According to HSE06 hybrid DFT, rhombohedral CdGa$_{4}$As$_{4}$S in #160 has a total magnetic moment per atom of 0.0 Bohr magnetons per atom.
At the r²SCAN+U level, tetragonal LiTlNiF$_{6}$ in #102 shows a total magnetic moment per atom of 0.0 Bohr magnetons per atom.
According to r2SCAN meta-GGA, orthorhombic Cu$_{5}$Sn$_{2}$ in #63 has a total magnetic moment per atom of 0.0 Bohr magnetons per atom.
At the GGA-PBEsol level, tetragonal Nb$_{2}$RuB$_{2}$ in #128 shows a total magnetic moment per atom of 0.0 Bohr magnetons per atom.